Computed values

r2SCAN+rVV10 run on non-crystalline GeS2, one N2 molecule, static geometry at the minimum-energy site of one simulation cell, centre 3.03 Å from the closest atom of the guest-free glass, closest contact N···S = 3.17 Å (remark: a learned potential made the glass) finished: net Bader charge on the molecule = -0.05 e, separation of the bonded atoms in the molecule = 1.113 Å, maximum host-atom displacement = 0.42 Å, strain energy of the glass network = 0.07 eV